Simulation summary

Calculations on As_O in monoclinic hafnium dioxide (space group P2₁/c) (charge 0, spin 1/2, on the O site with 3 Hf at a mean 2.08 Å, about C1 symmetry, nucleus: O with 3 Hf at 2.02 to 2.27 Å, 2.64 Å from the atom with the most spin) with DFT-HSE06 (remark: this charge is never the stable one) yield an isotropic ¹⁷O hyperfine coupling a of -19.9 MHz, an axial ¹⁷O hyperfine coupling b (A∥ = a + 2b) of -11.0 MHz, a quadrupole coupling eQVzz/h of ¹⁷O of 0.81 MHz, a field-gradient asymmetry η of 0.53, a net spin on the atom (in its Voronoi cell) of 0.070 electrons and a net s spin on the atom (in its PAW sphere) of 0.003 electrons.

With PBEsol on HSE06 geometries, we obtain for N_O in α-quartz silicon(IV) oxide (charge 0, spin 1/2, about C1 symmetry, nucleus: O with 2 Si at 1.61 Å, 2.79 Å from the atom with the most spin) an isotropic ¹⁷O hyperfine coupling a of 1.38 MHz, an axial ¹⁷O hyperfine coupling b (A∥ = a + 2b) of -1.01 MHz, a quadrupole coupling eQVzz/h of ¹⁷O of -5.04 MHz and a net spin on the atom (in its Voronoi cell) of 0.004 electrons.